Computed values

According to MACE-MPA-0 (machine-learned potential), Cd$_{3}$Se$_{4}$Sn (I-42m) (+2% uniaxial strain along [100]) (remark: without LO-TO splitting) has a highest optical phonon frequency at Γ of 152 cm-1.